Calculated properties

Crystal; Symmetry; Case; Method; Result
tetragonal AgSc; P4/nmm; -; DFT-r2SCAN; "density of states within about 0.2 eV of the Fermi level 1.341 states/eV per atom; mean Fermi velocity 1.523 10⁵ m/s"
TaNbAsP; Cm; -2.25% biaxial strain in the (010) plane, other dimensions held; DFT (LDA); density of states within about 0.2 eV of the Fermi level 0.152 states/eV per atom
tetragonal Ni3CoFe2Mn2; P4mm; under 10 GPa; DFT-PBEsol; "lattice constant a 2.392 Å; lattice constant c 14.03 Å; density 9.445 g/cm³; mean distance to the nearest neighbour 2.385 Å; shortest distance from Ni to its first shell of neighbours 2.392 Å; longest distance from Ni to its first shell of neighbours 2.464 Å"
orthorhombic WCoP; Pnma; -; DFT-PBE; longest distance from Co to its first shell of neighbours 2.339 Å